crystal  case  functional  remark  result
free-standing (101) slab of tetragonal (P42/nmc) Hf0.5Zr0.5O2 with 5 cation layers  orientation given in the axes of a 3.6 × 3.6 × 5.2 Å cell, Hf planes alternating with Zr planes, 2 H2O per surface, in-plane cell area 45 Å²  r²SCAN+rVV10  not checked against measurements; it may have no barrier to the lower form; only metastable  ΔE vs. bulk m-phase (P21/c) and free H2O at 0 K 221.2 meV per cation; ΔE above the lowest-energy configuration found for the same film 13 meV per cation
free-standing (010) slab of polar orthorhombic (Pca21) ZrO2 with 4 cation layers  polar axis: c, adsorbed H2O: 2 per face, cell area: 27 Å²  HSE06 on r²SCAN+rVV10 geometries  not checked against measurements; it may have no barrier to the lower form; only metastable  ΔE vs. bulk m-phase (P21/c) and free H2O at 0 K 37.8 meV per cation
free-standing (101) slab of tetragonal (P42/nmc) HfO2 with 5 cation layers  planes indexed using lattice constants 3.6, 3.6, 5.2 Å, after adsorption of 6 H2O on each face of the 45 Å² cell  LDA on r²SCAN+rVV10 geometries  not checked against measurements  ΔE vs. bulk m-phase (P21/c) and free H2O at 0 K -296.4 meV per cation; energy of the uncleaved crystal above the bulk monoclinic phase (space group P21/c) 114.6 meV per cation